Calculated properties

Calculations on InAl2As2Sb (P3m1) with PBEsol+D3(BJ) (remark: doubtful: it includes the strain energy of another functional's geometry) yield a formation energy of -0.13 eV/atom.
With r2SCAN+D4, we obtain for Cd3Hg3SeS2Te3 (Cm) a formation energy of -0.39 eV/atom.
With GGA-PBEsol, we obtain for Na3Li5O4 (P-43m) a formation energy of -1.52 eV/atom.
With DFT-LDA, we obtain for a sheet of SnPt2S3Se3 (Cm) (1 layer) a formation energy of -0.40 eV/atom.
With PET-OMat-S (machine-learned potential), we obtain for RuCoNiAl (F-43m) a formation energy of -0.17 eV/atom.
Calculations on a sheet of TiGePTe2 (R3m) (1 layer) with DFT-LDA yield a formation energy of -0.31 eV/atom.
With GGA-PBE, we obtain for GaAl (Pm) (remark: doubtful: it includes the strain energy of another functional's geometry) a formation energy of 0.04 eV/atom.
With WC, we obtain for WGeSi (C2/m) (remark: doubtful: it includes the strain energy of another functional's geometry) a formation energy of -0.17 eV/atom.
With SCAN, we obtain for 2H-ZnS (remark: doubtful: it includes the strain energy of another functional's geometry) a formation energy of -0.95 eV/atom. In the lab, ZnS (zinc blende, F-43m) shows a formation enthalpy of -203 kJ/mol (298 K).
Calculations on HfTi2Zr3N4 (Cm) with PET-OMat-S (machine-learned potential) yield a formation energy of -1.39 eV/atom.
With GGA-PBEsol, we obtain for PdAs2 (Pa-3) (remark: doubtful: it includes the strain energy of another functional's geometry) a formation energy of -0.33 eV/atom.
With PET-MAD-S 1.6+D3(BJ) (machine-learned potential), we obtain for a sheet of Zn2PBr (P3m1) (1 layer) a formation energy of -0.48 eV/atom.